Computed values

Calculations on tetragonal CuZn2GaTe4 [I-42m] with r2SCAN yield a crystallographic density Dx of 5.76 g/cc, a formation energy with respect to competing phases of 5 meV/atom and a cohesive energy of 2.80 eV/atom. Calculations on monoclinic Sc6CN2 [C2/m] with r2SCAN yield a crystallographic density Dx of 3.47 g/cc, a formation energy with respect to competing phases of 22 meV/atom, a cohesive energy of 5.75 eV/atom and an electronic density of states at the Fermi level N(EF) of 0.54 per eV per atom. Calculations on orthorhombic ScCoSi [Pnma] with r2SCAN yield a crystallographic density Dx of 5.03 g/cc, a formation energy with respect to competing phases of -58 meV/atom, a cohesive energy of 5.25 eV/atom and an electronic density of states at the Fermi level N(EF) of 0.32 per eV per atom. With r2SCAN, we obtain for Sc5Ga2O2 [Imma] a crystallographic density Dx of 4.14 g/cc, a formation energy with respect to competing phases of 71 meV/atom, a cohesive energy of 5.23 eV/atom and an electronic density of states at the Fermi level N(EF) of 0.50 per eV per atom. Calculations on tetragonal AgCd2InSe4 [I-42m] with r2SCAN yield a crystallographic density Dx of 5.57 g/cc, a formation energy with respect to competing phases of 1 meV/atom and a cohesive energy of 2.84 eV/atom. With PBEsol, we obtain for orthorhombic Nb6Mo5Pt [Immm] a crystallographic density Dx of 10.47 g/cc, a formation energy with respect to competing phases of 11 meV/atom and an electronic density of states at the Fermi level N(EF) of 0.50 per eV per atom. Calculations on kotoite-type Co3(BO3)2 with r2SCAN yield a crystallographic density Dx of 4.73 g/cc, a formation energy with respect to competing phases of 58 meV/atom and a cohesive energy of 5.75 eV/atom. Calculations on rhombohedral Co4Ga3Ge [R3] with r2SCAN yield a crystallographic density Dx of 8.83 g/cc, a formation energy with respect to competing phases of 49 meV/atom, a cohesive energy of 4.01 eV/atom and an electronic density of states at the Fermi level N(EF) of 0.77 per eV per atom. With PBEsol, we obtain for half-Heusler MgAuSn [F-43m] a crystallographic density Dx of 8.54 g/cc and an electronic density of states at the Fermi level N(EF) of 0.34 per eV per atom. Calculations on SrCaZn [Pnma] with r2SCAN yield a crystallographic density Dx of 3.13 g/cc, a formation energy with respect to competing phases of 39 meV/atom, a cohesive energy of 1.91 eV/atom and an electronic density of states at the Fermi level N(EF) of 0.94 per eV per atom. Calculations on beta-CdP2 [P43212] with r2SCAN yield a crystallographic density Dx of 4.13 g/cc, a formation energy with respect to competing phases of -46 meV/atom and a cohesive energy of 2.82 eV/atom. When CdP2 (tetragonal) is measured, the density is 4.19 g/cm³. With r2SCAN, we obtain for ZnGeO3 ilmenite a crystallographic density Dx of 6.24 g/cc, a formation energy with respect to competing phases of 16 meV/atom and a cohesive energy of 4.50 eV/atom.